Calculated properties

| Formula | Symmetry | System | Functional | Remark | Result |
|---|---|---|---|---|---|
| Al_Zr in the TiN(001)/m-ZrO2(010)/TiN(001) stack | - | 10.7 Å from the electrode's outer plane at interface 2, in the monoclinic ZrO2, at a site bonded to 7 O, 9.2×10¹³ per cm² | HSE06 | one site in one model; includes a wider rearrangement of the stack; a hybrid's energy for a metal is a doubtful reference; not checked against measurements | E_f at the electrode Fermi level, relative to fcc Al and hcp Zr 1.59 eV |
| amorphous In2O3 | - | O atom (bonded to 3 In; 2.25 Å from the defect) at interstitial H (charge -1; as a hydroxyl; nearest metals In at 2.7 Å, In at 2.8 Å, In at 2.9 Å, In at 3.0 Å and In at 3.1 Å) | HSE06 on r2SCAN geometries | such values missed their lab check; a learned potential made the glass; it may ionize in a larger cell; metals trap two of the electrons, and in HSE06 such forms are almost never as stable as charge +1 | ¹⁷O quadrupolar coupling constant C_Q -4.95 MHz |
| bare (0001) face of ruthenium | - | full inhibitor layer of 1-hexyne (bound by BuCCH → C6H9* + ½ H2), 1.57 nm² cell, 6.3 molecules per nm² | optB88-vdW//r2SCAN+rVV10 | r2SCAN+rVV10 missed its lab check on layers' densities and losses | total reaction energy of the layer divided by its number of molecules -2.31 eV; re-adsorption reaction energy of the least strongly bound molecule -1.79 eV |
| free-standing defect-free h-BN monolayer with one Pt adatom, at 2% biaxial tensile strain | - | - | HSE06+rVV10 on r2SCAN+rVV10 geometries | not checked against measurements | through-plane migration barrier across the sheet from the landing site 5.99 eV |
| aqueous cleavage of the Si-O bond of Si(C2H5)(OH)2-OSiH3 (a cluster model of a low-k film or a silane's monolayer) by water (helped by H3PO4) | - | 3 further explicit waters, etchant at 1 mol/L, an alternative to the lowest path found, associative path | PBE0-D3(BJ)/SMD//B3LYP-D4 | this method missed its lab check | Gibbs free energy barrier at 25 °C (largest rise from the reactants or any preceding minimum) 99.0 kJ/mol |
| B4C | Cm | interstitial N | r²SCAN | the spin is unsure; a lower state may be missing | unpaired-spin count for q = 0 1; unpaired-spin count for q = -1 0.0; m_loc(N), q = 0, PAW-sphere projection 0.39 μB |
| dissociation of an isolated ReOCl molecule into ReO and Cl⁻ upon capture of a free electron | - | - | B2GP-PLYP-D3(BJ)//ωB97X-D3(BJ) | not checked against measurements; a ground state's spin is unsure; lacks the spin-orbit correction | thermochemical reaction threshold ΔE(0 K) 1.16 eV |
| aqueous Ge-Si scission with HF2⁻ as the etching species (Ge(GeH3)(SiH3)(OH)-SiH3 cluster for SiGe) | - | 3 further explicit waters, etchant at 1 mol/L, direct path with no adduct | ωB97M-V/C-PCM//B3LYP-D4 | this method missed its lab check; the change with temperature is unreliable; rough, as its top isn't a saddle; ωB97M-V's barriers for Ge and SiGe are far above those from measured etch rates | log10 of the Eyring rate constant per bond (s⁻¹) at 80 °C and 1 M etchant -10.7 |